Simulation summary

HSE06 + spin-orbit coupling gives negative charge carriers (e⁻) in ordered Mg0.2Cd0.8S [#160] a (PF/τ)_max (300 K) of 1.8 ×10¹⁰ W/(m K² s), a (PF/τ)_max (600 K) of 4.8 ×10¹⁰ W/(m K² s) and a (PF/τ)_max (900 K) of 8.0 ×10¹⁰ W/(m K² s). HSE06 + spin-orbit coupling gives free holes in As2CaO7Sr [#2] (remark: The holes are so heavy that they may hop rather than move in bands, which the calculation assumes) a (PF/τ)_max (300 K) of 4.4 ×10¹⁰ W/(m K² s), a (PF/τ)_max (600 K) of 4.8 ×10¹⁰ W/(m K² s) and a (PF/τ)_max (900 K) of 5.6 ×10¹⁰ W/(m K² s). HSE06 + spin-orbit coupling predicts that negative charge carriers (e⁻) in BiS3Sc [#161] has a (PF/τ)_max (300 K, abs(S) ≥ 100 μV/K) of 5.1 ×10¹⁰ W/(m K² s). HSE06 + spin-orbit coupling predicts that electrons in As2TeSe2 [R-3m] has a (PF/τ)_max (300 K, abs(S) ≥ 100 μV/K) of 7.3 ×10¹⁰ W/(m K² s) and a (PF/τ)_max (600 K, abs(S) ≥ 100 μV/K) of 44 ×10¹⁰ W/(m K² s). HSE06 + spin-orbit coupling gives holes in CaLa2Te4 [I-42d] a (PF/τ)_max (300 K, abs(S) ≥ 100 μV/K) of 4.8 ×10¹⁰ W/(m K² s). r²SCAN + spin-orbit coupling predicts that free holes in Ca2NPSr [#123] (remark: The undoped crystal's own electrons and holes change the coefficient by 10 μV/K or more up to 10¹⁸ per cm³ at 900 K, and the second set's often at heavier doping and lower temperature too. Those values hang on the gap, and on giving electrons and holes the same relaxation time. r2SCAN usually makes a gap too narrow. HSE06 gives these bands a gap of 1.17 eV) has a (PF/τ)_max (300 K) of 4.9 ×10¹⁰ W/(m K² s), a (PF/τ)_max (600 K) of 17 ×10¹⁰ W/(m K² s) and a (PF/τ)_max (900 K) of 36 ×10¹⁰ W/(m K² s). HSE06 + spin-orbit coupling gives negative charge carriers (e⁻) in Ag2AsPSe4 [#1] a (PF/τ)_max (300 K, abs(S) ≥ 100 μV/K) of 15 ×10¹⁰ W/(m K² s). r²SCAN + spin-orbit coupling gives free holes in B6In4O15 [#146] a (PF/τ)_max (300 K) of 8.8 ×10¹⁰ W/(m K² s), a (PF/τ)_max (600 K) of 11 ×10¹⁰ W/(m K² s) and a (PF/τ)_max (900 K) of 11 ×10¹⁰ W/(m K² s).